Computed values

Formula, Space group, Case, Functional, Remark, Result
CdTaNO2, No. 99, -, DFT-PBEsol, without LO-TO splitting, highest phonon wavenumber at q = 0 (without LO–TO splitting) 714 cm^-1
MgPbZnSe3, No. 186, under an applied pressure of 6 GPa, DSH, -, calculated band-gap energy 1.74 eV
CuInSn, No. 166, -, PET-OMat-S (machine-learned potential), -, V/N 22.9 Å³ per atom
ZrNb3AlN5, No. 44, -, DFT-PBEsol, -, "crystallographic density D_x 7.485 g/cm^3; mean nearest-neighbor separation 2.131 Å; lattice parameter along the a axis 3.000 Å; unit cell dimension b 4.357 Å; cell length c 15.85 Å; ⟨d_NN⟩ (Al site, 6-fold coordination) 2.072 Å"